At the rVV10 level, Cl6Na2Zr in R-3 shows a lowest optical phonon at the zone centre (negative if imaginary) of 41.86 cm⁻¹.

According to rev-vdW-DF2, O2RbSc in P6_3/mmc (under 6 GPa pressure) has a lowest optical phonon at the zone centre (negative if imaginary) of 79.41 cm⁻¹.

According to HSE06+D3(BJ), Pt2S3Te in P3m1 (+3% biaxial strain in the (0001) plane, other dimensions held) (remark: doubtful: it relaxed to a cell whose proportions differ from the given one's by over 8%) has a lowest optical phonon at the zone centre (negative if imaginary) of 43.27 cm⁻¹.

According to GGA-PBEsol, Ca2AuCuP2 in P-6m2 (+1% biaxial strain in the (10-10) plane) has a lowest optical phonon at the zone centre (negative if imaginary) of 69.74 cm⁻¹.

According to DFT-LDA, ZnGa2Te4 in P-42m has a lowest optical phonon at the zone centre (negative if imaginary) of 51.64 cm⁻¹.

At the r²SCAN level, ordered ScZn0.75Cd0.25Sn in Imm2 shows a lowest optical phonon at the zone centre (negative if imaginary) of -42.68 cm⁻¹.

According to r²SCAN, YSc2InN4 in P4/mmm (remark: doubtful: two programs disagree under PBEsol) has a lowest optical phonon at the zone centre (negative if imaginary) of 84.80 cm⁻¹.

At the PET-OMat-S (machine-learned potential) level, Fe2MnTi3 in P4/mmm (under 8 GPa pressure) shows a lowest optical phonon at the zone centre (negative if imaginary) of 118.7 cm⁻¹.